Simulation summary

ordered In0.25Al0.75P0.75As0.25 (0 1 0) surface (space group Cm), 4.0 Å thick layer by HSE → calculated band gap Eg 2.83 eV
MgC2 (space group P42/mnm), Nb substituting for Mg, 1 in 16 by mTASK → total magnetization of the cell 0.986 μ_B, largest single-site spin moment (m_max) 0.712 μ_B
Y4ScSe4 (space group I4/m), (110) surface, 18.5 Å film by HSE → calculated band gap Eg 0.00 eV
Nb-W-Mo compound Nb3WMo2 (space group Cm), (0 1 0) face, 4.8 Å thick layer by GGA-PBEsol → vacuum work function 3.84 eV